At the HSE06 level, the BaPtAl₂(001) surface in Cmcm (slab thickness = 3.7 Å) (remark: doubtful) shows an electron work function of 3.1 eV.